compound, space group, functional, DOS near EF (about ±0.4 eV) [states/eV per atom], Voigt–Reuss–Hill shear modulus [GPa], E_Hill [GPa], "energy of mixing ΔE_mix (reference states: Y4BSe3 and Y4BS3, both in space group Cmmm) [meV/atom]", νH, polycrystalline P-wave velocity [km/s]
Y4BSe2S, Cmmm, HSEsol, 0.221, 59.64, 145.8, 46.35, 0.223, 5.605